Simulation summary

DFT (PBEsol) gives Hf1 N6 W5 in P-31m, No. 162 (remark: doubtful: it includes the strain energy of another functional's geometry) an E_form of -0.80 eV per atom.
r2SCAN meta-GGA predicts that PtAuHg2Ge2 in R-3m (remark: doubtful: it includes the strain energy of another functional's geometry) has an E_form of 0.00 eV per atom.
DFT (PBEsol) gives Al1 As2 Ga2 P1 in I-4m2, No. 119 an E_form of -0.38 eV per atom.
DFT-LDA predicts that O6 Ru1 Ti1 V2 in R3, No. 146 (remark: doubtful: it includes the strain energy of another functional's geometry) has an E_form of -2.42 eV per atom.
DFT-LDA gives Bi2 Ge1 Se5 Sn1 in R3m, No. 160 an E_form of -0.36 eV per atom.
r2SCAN meta-GGA gives Fe1 Mn1 O6 Sc2 in Fm-3m, No. 225 (remark: doubtful: it includes the strain energy of another functional's geometry) an E_form of -2.28 eV per atom.
WC gives Li4 Mg2 Si1 Sn1 in Cmm2, No. 35 (remark: doubtful: it includes the strain energy of another functional's geometry) an E_form of -0.32 eV per atom.
DFT (PBE) predicts that C1 N1 Nb1 Ta1 in P3m1, No. 156 has an E_form of -0.85 eV per atom.